Calculated properties

gas-phase DEA reaction HfH₂Cl + e⁻ → HfH₂⁻ + Cl by B2GP-PLYP-D3(BJ)//ωB97X-D3(BJ) (remark: not checked against measurements; spin-contaminated) -> thermochemical threshold energy at 0 K 5.01 eV
gas-phase dissociative ionization e⁻ + Ru(EtCp)Me(CO) → RuMe(CO)⁺ + EtCp + 2 e⁻ by ωB97M-V//ωB97X-D3(BJ) (remark: not checked against measurements) -> thermochemical threshold energy at 0 K 11.23 eV
polar dissociation of an isolated RuF₂(CO)₂ molecule to RuF₂(CO)⁻ and CO⁺ by electron impact by ωB97M-V//ωB97X-D3(BJ) (remark: not checked against measurements; a ground state's spin is unsure) -> thermochemical threshold energy at 0 K 12.61 eV
the gas-phase dissociative electron attachment e⁻ + SiCl3(NiPr2) → SiCl2(NiPr2) + Cl⁻ by r2SCAN-D4//ωB97X-D3(BJ) (remark: not checked against measurements) -> thermochemical threshold energy at 0 K 1.04 eV
reaction BF₃(OH₂)(g) + e⁻ → BF₂(OH₂)⁺(g) + F⁻(g) + e⁻ by B2GP-PLYP-D3(BJ)//ωB97X-D3(BJ) (remark: not checked against measurements) -> thermochemical threshold energy at 0 K 9.68 eV
the gas-phase dissociative electron attachment e⁻ + GaMe2(NH2) → GaMe(NH2) + CH3⁻ by r2SCAN-D4//ωB97X-D3(BJ) (remark: not checked against measurements) -> thermochemical threshold energy at 0 K 3.15 eV
gas-phase ion-pair formation e⁻ + MnCp(NH2) → MnCp⁺ + NH2⁻ + e⁻ by B2GP-PLYP-D3(BJ)//ωB97X-D3(BJ) (remark: not checked against measurements) -> thermochemical threshold energy at 0 K 9.33 eV
dissociative (e,2e) ionization of gas-phase Pt(CO)₂(PH₃) to PH₃⁺ and neutral Pt(CO)₂ by CCSD(T)//ωB97X-D3(BJ) (remark: not checked against measurements) -> thermochemical threshold energy at 0 K 10.62 eV
gas-phase dissociative ionization e⁻ + CuCp(NMe3) → CuCp⁺ + NMe3 + 2 e⁻ by PBE0-D3(BJ)//ωB97X-D3(BJ) (remark: not checked against measurements) -> thermochemical threshold energy at 0 K 8.98 eV
reaction AlH(PH₃)(g) + e⁻ → AlH⁻(g) + PH₃(g) by B2GP-PLYP-D3(BJ)//ωB97X-D3(BJ) (remark: not checked against measurements) -> thermochemical threshold energy at 0 K 0.13 eV
reaction RuCl(OH)(g) + e⁻ → RuCl⁻(g) + OH(g) by r2SCAN-D4//ωB97X-D3(BJ) (remark: not checked against measurements) -> thermochemical threshold energy at 0 K 2.46 eV
gas-phase dissociative ionization e⁻ + GeH2(SMe2) → GeH(SMe2)⁺ + H + 2 e⁻ by CCSD(T)//ωB97X-D3(BJ) (remark: not checked against measurements) -> thermochemical threshold energy at 0 K 9.25 eV
gas-phase ion-pair formation e⁻ + BMe(PH3) → B(PH3)⁺ + CH3⁻ + e⁻ by PBE0-D3(BJ)//ωB97X-D3(BJ) (remark: not checked against measurements; a ground state's spin is unsure) -> thermochemical threshold energy at 0 K 10.98 eV
polar dissociation of an isolated MoCl₂(CO)₃ molecule to MoCl₂(CO)₂⁻ and CO⁺ by electron impact by ωB97M-V//ωB97X-D3(BJ) (remark: not checked against measurements; a ground state's spin is unsure) -> thermochemical threshold energy at 0 K 12.24 eV
gas-phase dissociative ionization e⁻ + SiMe(NEt2) → Si(NEt2)⁺ + CH3 + 2 e⁻ by CCSD(T)//ωB97X-D3(BJ) (remark: not checked against measurements) -> thermochemical threshold energy at 0 K 9.18 eV
gas-phase DEA reaction PO₂F + e⁻ → PO₂⁻ + F by ωB97M-V//ωB97X-D3(BJ) (remark: not checked against measurements) -> thermochemical threshold energy at 0 K 1.72 eV
the gas-phase ion-pair formation e⁻ + GaMe(NCO) → GaMe⁺ + NCO⁻ + e⁻ by r2SCAN-D4//ωB97X-D3(BJ) (remark: not checked against measurements) -> thermochemical threshold energy at 0 K 7.39 eV
gas-phase dissociative ionization e⁻ + GeMe3(NEtMe) → GeMe2(NEtMe) + CH3⁺ + 2 e⁻ by r2SCAN-D4//ωB97X-D3(BJ) (remark: not checked against measurements) -> thermochemical threshold energy at 0 K 13.10 eV
the gas-phase ion-pair formation e⁻ + Si(OH)3(OEt) → Si(OH)2(OEt)⁺ + OH⁻ + e⁻ by B2GP-PLYP-D3(BJ)//ωB97X-D3(BJ) (remark: not checked against measurements) -> thermochemical threshold energy at 0 K 10.39 eV
gas-phase dissociative electron attachment e⁻ + AlH3(PMe3) → AlH2(PMe3)⁻ + H by B2GP-PLYP-D3(BJ)//ωB97X-D3(BJ) (remark: not checked against measurements) -> thermochemical threshold energy at 0 K 3.14 eV
dissociative ionization of gaseous ScI by electron impact to give Sc + I⁺ + 2 e⁻ by PBE0-D3(BJ)//ωB97X-D3(BJ) (remark: not checked against measurements; includes a large, rough spin-orbit shift; a ground state's spin is unsure) -> thermochemical threshold energy at 0 K 13.67 eV
Al(SiH₃)Cl + Cl⁻ channel of DEA to gaseous Al(SiH₃)Cl₂ by ωB97M-V//ωB97X-D3(BJ) (remark: not checked against measurements) -> thermochemical threshold energy at 0 K 1.45 eV
BCl(NSi₂H₆) + Cl⁻ channel of DEA to gaseous BCl₂(NSi₂H₆) by r2SCAN-D4//ωB97X-D3(BJ) (remark: not checked against measurements) -> thermochemical threshold energy at 0 K 1.40 eV
InBr₂ + Br⁻ channel of DEA to gaseous InBr₃ by r2SCAN-D4//ωB97X-D3(BJ) (remark: not checked against measurements) -> thermochemical threshold energy at 0 K -0.21 eV